DFT results

Compound & System & Method & Remark & Result \\
\hline
AlCl* + H* -> Al* + HCl* on NiAl(110) (Al/Ni termination) & - & optB88-vdW//rev-vdW-DF2 & this method puts whole depositions too far uphill & energy of reaction with all species adsorbed separately 2.16 eV \\
gaseous SiH2(OH) & name: dihydrido(hydroxo)silicon & ωB97M-V without VV10//ωB97X-D3(BJ) & - & electric dipole moment 1.31 D \\